First-principles data

With DFT (r2SCAN), we obtain for Cu3ZnO4 (Cm, No. 8) a largest atomic moment of 0.62 μB, a magnetisation of 0.03 T and a lead of parallel spins over the best other order of -48 meV per magnetic atom.
With DFT (PBEsol), we obtain for Ni2Pd6Te (C2/m, No. 12) a shear modulus of 41 GPa and a Young's modulus of 114 GPa.
Calculations on Zr2GeO2 (P21/m) (no spin) with DFT (r2SCAN) yield a volume of 15 Å³/atom.
Calculations on LuScCr4Si4 (P4/mmm) with DFT (r2SCAN) yield an energy of formation of -0.5 eV/atom.
With DFT (r2SCAN), we obtain for In3C (R-3m, No. 166) a volume of 23 Å³/atom.
With DFT (r2SCAN), we obtain for PdTaO3(BO3) (P-3, No. 147) an energy of formation of -2.0 eV/atom.
Calculations on SiNH (P21/c, No. 14) (non-spin-polarized) with r2SCAN+rVV10 yield a density of 2.05 g/cm³ and a cohesive energy of 4.68 eV/atom.
With DFT (r2SCAN), we obtain for Rb3Li(O2)4(101) (I4/mmm, No. 139) (remark: perhaps lowered by a distortion) a surface energy of 0.3 J/m2.
Calculations on GaSnSbSe5 (C2/m, No. 12) with r2SCAN+rVV10 yield an energy of formation of -0.3 eV/atom.
Calculations on RhAu3Sb2 (P1, No. 1) with r2SCAN+rVV10 yield an energy of formation of -0.2 eV/atom.
Calculations on BiPoONF2 (Pmm2, No. 25) with DFT (r2SCAN) yield a volume of 15 Å³/atom.
With r2SCAN+rVV10, we obtain for Ga2Ge3Bi5 (R-3m, No. 166) an energy of formation of 0.1 eV/atom.
Calculations on Co6InN3 (P4mm, No. 99) with DFT (r2SCAN) yield an energy of formation of 0.1 eV/atom.
With DFT (r2SCAN), we obtain for Ti3CdC2 (P63/mmc, No. 194) a shear modulus of 89.6 GPa and a Young's modulus of 224 GPa.
Calculations on FeRhBe2 (Fm-3m, No. 225) with DFT (r2SCAN) yield a density of 7.24 g/cm³, an energy above competing phases of 99 meV/atom, a cohesive energy of 4.77 eV/atom and a states at Fermi level of 0.42 per eV per atom.
Calculations on Cu2Ni3S4 (R-3m, No. 166) with r2SCAN+rVV10 (remark: the magnetic order is undecided) yield a largest atomic moment of 0.22 μB, a magnetisation of 0.00 T, a size of the spin polarisation at Fermi level of 0.00 % and a lead of parallel spins over the best other order of -2 meV per magnetic atom.
Calculations on Na2MgSc2Te5 (C2/m, No. 12) with r2SCAN+rVV10 yield a net moment of 0.0 μB/atom.
With DFT (r2SCAN), we obtain for CuBS2 (P-4m2, No. 115) a bulk modulus of 122 GPa.
With DFT (r2SCAN), we obtain for CoPd5ZnS2 (I-4m2, No. 119) a shear modulus of 45 GPa and a Young's modulus of 119 GPa.
Calculations on KYGe2 (Cmcm, No. 63) (non-spin-polarized) with DFT (r2SCAN) yield an energy of formation of -0.6 eV/atom.
Calculations on Hf2CuSi3 (Pmmn) with DFT (r2SCAN) yield an energy of formation of -0.6 eV/atom.
With DFT (r2SCAN), we obtain for Sr4O3 (P4/nmm, No. 129) a net moment of 0.0 μB/atom.
Calculations on ScAlSe3 (C2/m, No. 12) (non-spin-polarized) with r2SCAN+rVV10 yield a volume of 25 Å³/atom.
Calculations on FeO2 (P42/mnm) with r2SCAN+U yield an energy of formation of -1.3 eV/atom.